{"compound": "Ba6PdTi2O11", "space_group": "Immm", "method": "an independent-particle absorption spectrum (r2SCAN+rVV10, shifted to HSE06's gap)", "calculated absorption onset offset E_onset − E_g [eV]": 0.54, "birefringence Δn at 589 nm": 0.104, "refractive index at 589 nm": 2.20}
{"compound": "potassium indium iodide (KInI2)", "space_group": "Pnma", "method": "an independent-particle absorption spectrum (r2SCAN, shifted to HSE06's gap)", "calculated absorption onset offset E_onset − E_g [eV]": 0.11, "birefringence Δn at 589 nm": 1.111}
{"compound": "Mg2AsI3Br4", "space_group": "P-3", "method": "an independent-particle absorption spectrum (r2SCAN, shifted to HSE06's gap)", "calculated absorption onset offset E_onset − E_g [eV]": 0.07, "birefringence Δn at 589 nm": 0.170, "refractive index at 589 nm": 2.04}
{"compound": "In4SeS3", "space_group": "Cc", "system": "gap: HSE06, wavelength: 633, thickness: 500", "method": "an independent-particle absorption spectrum (r2SCAN, shifted to HSE06's gap)", "calculated absorption onset offset E_onset − E_g [eV]": 0.12, "refractive index at 633 nm": 3.19, "birefringence Δn at 633 nm": 0.633}
{"compound": "vanadium tungsten oxide (VWO4)", "space_group": "P-1", "system": "gap: HSE06, wavelength: 589, thickness: 500", "method": "an independent-particle absorption spectrum (r2SCAN+U, shifted to HSE06's gap)", "calculated absorption onset offset E_onset − E_g [eV]": 0.14, "refractive index at 589 nm": 2.52, "birefringence Δn at 589 nm": 0.580}
{"compound": "gallium tin selenide (Ga2SnSe3)", "space_group": "P6_3mc", "method": "an independent-particle absorption spectrum (r2SCAN+rVV10, shifted to HSE06's gap)", "calculated absorption onset offset E_onset − E_g [eV]": 0.43, "birefringence Δn at 589 nm": 0.100, "refractive index at 589 nm": 3.06}
{"compound": "W7Te6S8", "space_group": "P-6", "method": "an independent-particle absorption spectrum (r2SCAN, shifted to HSE06's gap)", "calculated absorption onset offset E_onset − E_g [eV]": 0.02, "birefringence Δn at 589 nm": 1.027, "refractive index at 589 nm": 4.25}
{"compound": "tantalum vanadium oxide (TaVO4)", "space_group": "I4_1md", "system": "gap: own, wavelength: 633, thickness: 200", "method": "r2SCAN+U+rVV10", "calculated absorption onset offset E_onset − E_g [eV]": 0.12, "calculated Kane energy E_P of the lowest direct interband transition [eV]": 0.27, "refractive index at 633 nm": 2.18, "birefringence Δn at 633 nm": 0.455}
{"compound": "Sr2AuO3", "space_group": "Cmcm", "method": "an independent-particle absorption spectrum (r2SCAN, shifted to HSE06's gap)", "calculated absorption onset offset E_onset − E_g [eV]": 0.15, "birefringence Δn at 589 nm": 0.230, "refractive index at 589 nm": 2.41}
{"compound": "Mo12W13Se24S26", "space_group": "P-6", "system": "gap: HSE06, wavelength: 589, thickness: 500", "method": "an independent-particle absorption spectrum (r2SCAN, shifted to HSE06's gap)", "calculated absorption onset offset E_onset − E_g [eV]": 0.60, "refractive index at 589 nm": 4.20, "birefringence Δn at 589 nm": 1.409}
{"compound": "SiP4Se2", "space_group": "P-1", "method": "an independent-particle absorption spectrum (r2SCAN, shifted to HSE06's gap)", "calculated absorption onset offset E_onset − E_g [eV]": 0.01, "birefringence Δn at 589 nm": 0.462, "refractive index at 589 nm": 2.79}
{"compound": "Ga2As2H2ICl", "space_group": "P3m1", "method": "an independent-particle absorption spectrum (r2SCAN, shifted to HSE06's gap)", "calculated absorption onset offset E_onset − E_g [eV]": 0.08, "birefringence Δn at 589 nm": 0.420, "refractive index at 589 nm": 2.62}